First-principles data

compound  symmetry  method  remark  result
Rh2PtZn3  P-3m1  DFT (r2SCAN)  metallic, and in good metals electrons carry most of the heat  Pugh's ratio B/G 2.40; P-wave velocity V_P 5.02 km/s; shear wave velocity 2.60 km/s; average elastic wave velocity v_m 2.91 km/s; Debye temp. 364 K; theoretical minimum κ_L 1.0 W/mK
Mg3PdCu2In3  P-62m  DFT (r2SCAN)  -  resistivity × MFP, worst axis 13.6 ×10⁻¹⁶ Ω m²
InSbCl6  P3  r2SCAN+SOC  -  spin splitting of the valence band 0.00 meV; spin-orbit-induced spin splitting in the conduction band 0.00 meV
GaIn4Rh5  P4/mmm  DFT (r2SCAN)  -  unscreened Drude plasma energy 4.83 eV; lowest principal unscreened plasma frequency 4.74 eV; lowest-energy plasmon 13.41 eV; total solar absorptance of an opaque surface 45 %; VLT (10 nm film) 31 %; hyperbolic bandwidth 0.00 eV
WTi2Si2  P4/mbm  DFT (r2SCAN)  -  average QTAIM charge of Ti 1.33 e; average QTAIM charge of W -0.31 e; average QTAIM charge of Si -1.18 e
Y2RhAs2  P63/mmc  DFT (r2SCAN)  -  wavelength at the reflectance minimum 540 nm; dip reflectivity R_dip 29 %
PrCd3P3  P63/mmc  DFT (r2SCAN)  -  per-atom electron population of the occupied Pr(5d) states 2.1; per-atom electron population of the occupied Cd(4d) states 10; Cd 4d-band center vs. VBM (occupied states) -8.99 eV; per-atom electron population of the occupied P(3p) states 4.5; P 3p-band center vs. VBM (occupied states) -2.68 eV
Na2CaNpBr8  P2/m  r2SCAN+U  -  modulus of the Np atomic spin moment with SO coupling 2.84 μ_B
Cm5Nb2O12  C2/m  DFT (r2SCAN)  -  heat of formation -3.4 eV per atom
KMnCl3·2H2O  P-1  r2SCAN+U  -  heat of formation -1.5 eV per atom
LaScSi3  Cmcm  DFT (r2SCAN)  -  resistivity × MFP, worst axis 33.4 ×10⁻¹⁶ Ω m²
RbKGeSe3  P-1  r2SCAN+rVV10  -  per-atom electron population of the occupied Rb(4p) states 6.0; Rb 4p-band center vs. VBM (occupied states) -10.17 eV; per-atom electron population of the occupied K(3p) states 6.0; K 3p-band center vs. VBM (occupied states) -13.03 eV; per-atom electron population of the occupied Ge(4s) states 1.3; Ge 4s-band center vs. VBM (occupied states) -9.10 eV
BiYLaTe  R3m  r2SCAN+rVV10  -  resistivity × MFP, worst axis 23.7 ×10⁻¹⁶ Ω m²
TiPd4Sn  C2/m  DFT (r2SCAN)  -  plasma frequency ω_p 3.48 eV; root-mean-square Fermi velocity 3.71 ×10⁵ m/s; product of electrical resistivity ρ and carrier mean free path λ 16.7 ×10⁻¹⁶ Ω m²; min. plasma freq. 2.84 eV; Drude plasma energy (maximum over directions) 4.01 eV; resistivity × MFP along the best axis 12.0 ×10⁻¹⁶ Ω m²
Ni2Co15Y2  R-3m  DFT (r2SCAN)  -  principal EFG component V_zz at the Y site 3.09 ×10²¹ V/m²; Y quadrupolar asymmetry parameter η_Q 0.00; principal EFG component V_zz at the Ni site -0.34 ×10²¹ V/m²; Ni quadrupolar asymmetry parameter η_Q 0.00; Ni quadrupolar coupling magnitude 1.35 MHz; highest Ni NQR frequency 0.675 MHz
GaHf4C2Te  P-6m2  DFT (r2SCAN)  -  colour parameter L* 73; redness (a*) 3; CIE 1976 b* coordinate 6; C* (CIELAB color) 7